Simulation summary

Compound & Space group & Case & Method & Energy difference ΔE with respect to the unstrained lattice [meV per atom] & Uniaxial tensile stress (negative in compression) [GPa] \\
\hline
LiInO2 & R-3m & uniaxially strained by +1.5% along [0001] & PET-OMAD-S (machine-learned potential) & 0.960 & 1.887 \\